Calculated properties

| Crystal | Symmetry | Functional | Result |
|---|---|---|---|
| CoNi4Zn2Si8 | I-4m2 | r2SCAN meta-GGA | mass per unit volume 5.49 g/cm^3; energy above the lowest-energy combination of other phases 28 meV/atom; cohesive energy Ec 4.60 eV/atom; D(EF) 0.27 per eV per atom |
| Na1 Ni4 O5 | P1̄, #2 | r2SCAN meta-GGA | mass per unit volume 6.07 g/cm^3; energy above the lowest-energy combination of other phases 31 meV/atom; cohesive energy Ec 4.62 eV/atom; D(EF) 0.05 per eV per atom |
| Cd2 O3 Zn1 | Imm2, #44 | r2SCAN meta-GGA | mass per unit volume 6.40 g/cm^3; energy above the lowest-energy combination of other phases 77 meV/atom; cohesive energy Ec 3.33 eV/atom |
| Al1 Cu1 Ge1 N4 Si1 | Pc, #7 | r2SCAN meta-GGA | mass per unit volume 4.94 g/cm^3; energy above the lowest-energy combination of other phases 66 meV/atom; cohesive energy Ec 5.16 eV/atom |
| Hg2 O1 | P3₁21, #152 | r2SCAN+D4 | mass per unit volume 12.06 g/cm^3; energy above the lowest-energy combination of other phases 8 meV/atom |
| Ni4 P4 Zr5 | I4/m, #87 | r2SCAN meta-GGA | mass per unit volume 7.03 g/cm^3; energy above the lowest-energy combination of other phases 79 meV/atom; cohesive energy Ec 5.78 eV/atom; D(EF) 0.65 per eV per atom |
| Ca2 O12 Re2 W1 | C2/c, #15 | r2SCAN meta-GGA | mass per unit volume 5.65 g/cm^3; energy above the lowest-energy combination of other phases 27 meV/atom; cohesive energy Ec 5.99 eV/atom |
| C7 Zr1 | P4̄3m, #215 | r2SCAN meta-GGA | mass per unit volume 4.45 g/cm^3; cohesive energy Ec 5.92 eV/atom |
| Al2 As1 Ca1 Ir2 O6 Sb1 Sr3 | Pc, #7 | r2SCAN meta-GGA | mass per unit volume 6.94 g/cm^3; energy above the lowest-energy combination of other phases 82 meV/atom; cohesive energy Ec 5.57 eV/atom; D(EF) 0.17 per eV per atom |
| Be6Al6C3Se5S4 | P2 | r2SCAN meta-GGA | mass per unit volume 3.36 g/cm^3; energy above the lowest-energy combination of other phases 23 meV/atom; cohesive energy Ec 4.65 eV/atom |
| Mo1 Na1 O2 | P1̄, #2 | r2SCAN+U | mass per unit volume 5.91 g/cm^3 |
| Mg1 Sb4 Zn3 | P2₁, #4 | r2SCAN+rVV10 | mass per unit volume 5.87 g/cm^3; energy above the lowest-energy combination of other phases 24 meV/atom; cohesive energy Ec 2.38 eV/atom |
| Ag6Mg3Ge4O12 | C2/m | r2SCAN meta-GGA | mass per unit volume 6.64 g/cm^3; energy above the lowest-energy combination of other phases 37 meV/atom; cohesive energy Ec 4.49 eV/atom; D(EF) 0.03 per eV per atom |
| Si1 Sn1 | F4̄3m, #216 | r2SCAN+rVV10 | mass per unit volume 4.52 g/cm^3; energy above the lowest-energy combination of other phases 148 meV/atom; cohesive energy Ec 3.97 eV/atom |
| Na3 Nb2 O6 Ta1 | P6̄m2, #187 | r2SCAN meta-GGA | mass per unit volume 6.73 g/cm^3; energy above the lowest-energy combination of other phases 20 meV/atom; cohesive energy Ec 5.87 eV/atom |
| Ba3 O6 Ru1 Ti1 | R3̄c, #167 | GGA-PBEsol | mass per unit volume 6.86 g/cm^3; energy above the lowest-energy combination of other phases 107 meV/atom |
| Bi1 Cu1 O2 | Pbca, #61 | r2SCAN+U | mass per unit volume 8.22 g/cm^3; energy above the lowest-energy combination of other phases 122 meV/atom |
| Al1 Cu2 Li1 S4 | I4̄, #82 | r2SCAN meta-GGA | mass per unit volume 3.23 g/cm^3; energy above the lowest-energy combination of other phases 107 meV/atom; cohesive energy Ec 3.87 eV/atom; D(EF) 0.72 per eV per atom |
| Bi1 La2 O12 V3 | C2/c, #15 | r2SCAN meta-GGA | mass per unit volume 5.80 g/cm^3; energy above the lowest-energy combination of other phases 13 meV/atom; cohesive energy Ec 6.12 eV/atom |
| HgCd2Ga2As2Se2S | Imm2 | r2SCAN meta-GGA | mass per unit volume 5.87 g/cm^3; cohesive energy Ec 2.72 eV/atom |
| TmMgS2 | Fd-3m | r2SCAN meta-GGA | mass per unit volume 5.71 g/cm^3; energy above the lowest-energy combination of other phases 128 meV/atom; D(EF) 0.32 per eV per atom |
| Ac2 Hg1 Pd1 | Fm3̄m, #225 | r2SCAN meta-GGA | mass per unit volume 10.48 g/cm^3; energy above the lowest-energy combination of other phases 89 meV/atom; cohesive energy Ec 3.51 eV/atom; D(EF) 0.61 per eV per atom |
| B2 Ni1 O6 Ti1 | R3̄, #148 | r2SCAN+U | mass per unit volume 4.15 g/cm^3; energy above the lowest-energy combination of other phases -8 meV/atom |
| beta-MgMoO₄ | - | r2SCAN meta-GGA | mass per unit volume 3.81 g/cm^3; energy above the lowest-energy combination of other phases -46 meV/atom; cohesive energy Ec 5.61 eV/atom |